First-principles data

| Formula | Space group | Case | Method | Result |
|---|---|---|---|---|
| triclinic cadmium zinc beryllium sulfide (Cd4ZnBe3S8) | #1 | (3 2 0) face | r²SCAN+rVV10 | surface energy 0.61 J/m2 |
| monoclinic CHS3 | #4 | - | r²SCAN+rVV10 | computed least direct gap 1.85 eV |
| triclinic Br8Cl6H8N2S20ThW6 | #2 | - | HSE06+D3 | net moment 0.00 μB/atom |
| monoclinic mercury beryllium telluride (HgBe7Te8) | #6 | - | r²SCAN+rVV10 | volume 23.9 Å³/atom |